Computed values

With Boltzmann equation in r2SCAN+U, we obtain for Mn$_3$WO$_6$ [No. 148] (remark: without scattering by spins) a lattice thermal conductivity anisotropy κ$_{max}$/κ$_{min}$ at room temperature (r2SCAN+U, BTE) of 1.15, a minimum over directions of the lattice thermal conductivity κ$_l$ at room temperature from Boltzmann transport using r2SCAN with a Hubbard U correction of 1.86 W/(m·K) and an average lattice thermal conductivity at room temperature (r2SCAN+U) of 2.10 W/(m·K).
Calculations on AgZnInSe$_3$ [No. 8] with Boltzmann equation in r2SCAN yield a fractional contribution of intermode tunnelling to κ$_{ph}$ at room temperature from the phonon Boltzmann equation in r2SCAN of 5.46 %, a ratio of maximum to minimum directional lattice thermal conductivity at room temperature from the Boltzmann transport equation with the r2SCAN functional of 1.37, a smallest principal value of the lattice thermal conductivity tensor at room temperature from the Boltzmann transport equation with r²SCAN of 1.55 W/(m·K), a mean relative spectral width of the phonon modes at room temperature from Boltzmann transport theory at the r²SCAN level of 4.19 % and a Tr(κ$_L$)/3 at room temperature from DFT (r2SCAN) and the Boltzmann transport equation of 1.79 W/(m·K).
Calculations on Pr$_3$TbO$_6$ [No. 148] with hybrid DFT (HSE06) (remark: 4f levels left out) yield a calculated band gap of 5.35 eV.
With phonons at Γ and the response to a field (r2SCAN+rVV10), we obtain for CaPb$_3$Te$_4$ [No. 166] (temperature: 600, bands: hse06, carriers: holes, doping: 19) a static dielectric constant used in AMSET of 67.7 and an effective phonon energy for polar optical scattering of 16 meV.